First-principles data

Calculations on a Zn atom (bonded to 2 O and 1 H; to 3 O without the defect; 1.71 Å from the defect) at an O vacancy holding one H (charge +1; as H on metal; the missing O was bonded to 2 Ga and 1 Zn; nearest metals Ga at 1.8 Å, Zn at 2.0 Å, Ga at 2.8 Å, Ga at 3.5 Å and Ga at 3.6 Å) in amorphous gallium-zinc oxide (1:1 Ga:Zn) with r²SCAN (remark: such values missed their lab check; a learned potential made the glass) yield a ⁶⁷Zn NQCC (C_Q) of 43.2 MHz and a quadrupolar asymmetry parameter ηQ of 0.32.
With r²SCAN with semicore states, we obtain for a Zn atom (bonded to 4 O at 1.94 to 2.08 Å) in amorphous In-Zn oxide (In:Zn = 1:2) (defect-free, quenched sample 7) (remark: such values missed their lab check; a learned potential made the glass) a ⁶⁷Zn NQCC (C_Q) of 17.7 MHz.
With HSE06 on r²SCAN geometries, we obtain for a Zn atom (bonded to 4 O; 3.83 Å from the defect) at interstitial H (charge -1; as a hydroxyl; nearest metals Zn at 2.3 Å, Zn at 2.4 Å, Ga at 2.7 Å, Zn at 2.9 Å and Ga at 3.0 Å) in amorphous mixed oxide of indium, gallium and zinc in the atomic proportions 2:1:3 (remark: such values missed their lab check; a learned potential made the glass; it may ionize in a larger cell; metals trap two of the electrons, and in HSE06 such forms are almost never as stable as charge +1; the sign means little, as η is near 1) a ⁶⁷Zn NQCC (C_Q) of -24.1 MHz.
Calculations on a Zn atom (bonded to 4 O; 2.95 Å from the defect) at an O vacancy with one H 3.7 Å away (charge -1; as H on metal; the missing O was bonded to 4 Zn; the metals nearest to the vacant site are Zn at 1.3 Å, Zn at 1.7 Å, Zn at 1.7 Å, Zn at 2.8 Å and In at 3.3 Å) in amorphous In-Zn oxide (In:Zn = 1:3) with LAK on r²SCAN geometries (remark: such values missed their lab check; a learned potential made the glass; it may ionize in a larger cell; metals trap two of the electrons, and in HSE06 such forms are almost never as stable as charge +1; includes a lasting rearrangement of the glass; the sign means little, as η is near 1) yield a ⁶⁷Zn NQCC (C_Q) of -10.2 MHz.
Calculations on a Zn atom (bonded to 4 O; 3.94 Å from the defect) at an O vacancy holding one H (charge +1; as H on metal; the missing O was bonded to 1 Ga and 2 Zn; nearest metals Ga at 1.9 Å, Zn at 1.9 Å, Zn at 2.5 Å, Ga at 3.3 Å and Zn at 3.4 Å) in amorphous mixed oxide of indium, gallium and zinc in the atomic proportions 1:1:2 with LAK on r²SCAN geometries (remark: such values missed their lab check; a learned potential made the glass) yield a ⁶⁷Zn NQCC (C_Q) of -26.8 MHz.
Calculations on a Zn atom (bonded to 5 O; 2.51 Å from the defect) at interstitial H (charge +1; as a hydroxyl; nearest metals Zn at 2.5 Å, Zn at 2.5 Å, In at 2.7 Å, In at 2.7 Å and In at 2.8 Å) in amorphous In-Zn oxide (In:Zn = 5:1) with r²SCAN (remark: such values missed their lab check; a learned potential made the glass) yield a ⁶⁷Zn NQCC (C_Q) of -16.9 MHz and a quadrupolar asymmetry parameter ηQ of 0.57.
Calculations on a Zn atom (bonded to 4 O at 1.96 to 2.00 Å) (the higher in coupling of 2 such) in amorphous mixed oxide of indium, gallium and zinc in the atomic proportions 1:4:1 (pristine structure from quench run 3) with r²SCAN with semicore states (remark: such values missed their lab check; a learned potential made the glass) yield a ⁶⁷Zn NQCC (C_Q) of 20.2 MHz.
Calculations on a Zn atom (bonded to 5 O; to 6 O without the defect; 3.51 Å from the defect) at an O vacancy holding one H (charge -1; as H on metal; the missing O was bonded to 3 Ga; nearest metals Ga at 1.7 Å, Ga at 1.8 Å, Ga at 2.2 Å, Zn at 2.9 Å and Ga at 3.1 Å) in amorphous gallium-zinc oxide (2:1 Ga:Zn) with r²SCAN (remark: such values missed their lab check; a learned potential made the glass; metals trap two of the electrons) yield a ⁶⁷Zn NQCC (C_Q) of 22.8 MHz and a quadrupolar asymmetry parameter ηQ of 0.21.